DFT results

Within DFT (PBE), MnRuAs (P-62m, hexagonal) (-3% (0001) biaxial strain) (remark: doubtful) is found to have an E_strain of 24.69 meV per atom.
Within r2SCAN+D3(BJ), wurtzite aluminum antimonide (-2.25% [0001] uniaxial strain, lateral dimensions fixed) is found to have an E_strain of 6.202 meV per atom and an applied uniaxial stress (σ > 0 for tension) of -2.889 GPa.
Within PET-OMat-S (machine-learned potential), NiAs-type molybdenum mononitride (P63/mmc, hexagonal) (uniaxial strain ε = +1.5% along [11-20]) is found to have an E_strain of 2.788 meV per atom and an applied uniaxial stress (σ > 0 for tension) of 5.784 GPa.
NbCrSe2 (P-6m2, hexagonal) (-2% (10-10) biaxial strain) was studied in MACE-MPA-0 (machine-learned potential) (remark: not the ground state), where its E_strain equals 12.01 meV per atom and its average in-plane stress (tensile positive) equals -4.412 GPa.
InGaN2 (Cm, monoclinic) (uniaxial strain ε = -4.5% along [001]) was studied in PET-MAD-S 1.6 (machine-learned potential), where its E_strain equals 17.32 meV per atom and its applied uniaxial stress (σ > 0 for tension) equals -9.022 GPa.
W3MoS2Se6 (P3m1, trigonal) (+1.6% (0001) biaxial strain) was studied in DFT (LDA), where its E_strain equals 7.347 meV per atom and its average in-plane stress (tensile positive) equals 3.927 GPa.
BeLa3PS4 (P-43m) (-2% biaxial strain in the (001) plane) was studied in DFT (PBEsol), where its E_strain equals 6.150 meV per atom and its average in-plane stress (tensile positive) equals -1.974 GPa.
Within PET-MAD-S 1.6+D3(BJ) (machine-learned potential), InGa2As3 (P3m1, trigonal) (+1.6% (10-10) biaxial strain) is found to have an E_strain of 4.852 meV per atom and an average in-plane stress (tensile positive) of 1.939 GPa.
Cu12As4S13 tennantite (+1% (001) biaxial strain) was studied in PET-OMAD-S (machine-learned potential), where its E_strain equals 0.947 meV per atom and its average in-plane stress (tensile positive) equals 0.872 GPa.
Within DFT (PBEsol), InScO3 (P63/mmc, hexagonal) (+1% (0001) biaxial strain) is found to have an E_strain of 2.692 meV per atom and an average in-plane stress (tensile positive) of 3.492 GPa.
Within DFT (LDA), RbBr (rubidium bromide) (Pm-3m, cubic) (+2% (001) biaxial strain) is found to have an E_strain of 3.771 meV per atom and an average in-plane stress (tensile positive) of 0.944 GPa.
Within DFT (r2SCAN), Ge2ZrTiO8 (P2, monoclinic) (-0.75% (001) biaxial strain) is found to have an E_strain of 1.268 meV per atom and an average in-plane stress (tensile positive) of -2.148 GPa.
Zn4S3O (P3m1, trigonal) (+2% (0001) biaxial strain) was studied in hybrid DFT (HSE06) (remark: doubtful: it includes the strain energy of another functional's geometry), where its E_strain equals -1.933 meV per atom.
Within PET-OMAD-S+D3(BJ) (machine-learned potential), α-cristobalite-like carbon dioxide (uniaxial strain ε = +0.5% along [001]) is found to have an E_strain of 0.113 meV per atom and an applied uniaxial stress (σ > 0 for tension) of 0.974 GPa.
Pb3ZrTi2O9 (Pmm2, orthorhombic) (+2% (100) biaxial strain) was studied in PET-MAD-S 1.6 (machine-learned potential), where its E_strain equals 5.035 meV per atom and its average in-plane stress (tensile positive) equals 2.827 GPa.
BaCaF4 (R-3m) (+1.5% biaxial strain in the (11-20) plane) was studied in DFT (PBE), where its E_strain equals 2.073 meV per atom and its average in-plane stress (tensile positive) equals 1.226 GPa.